- CaPdGe in Imm2: r2SCAN ΔE_f -0.84 eV atom⁻¹
- Ho4BS3 in R-3m: r2SCAN ΔE_f -1.79 eV atom⁻¹
- YIrO4 in P21/c: r2SCAN ΔE_f -2.11 eV atom⁻¹
- SiSeS in P21/c: B3LYP ΔE_f -0.62 eV atom⁻¹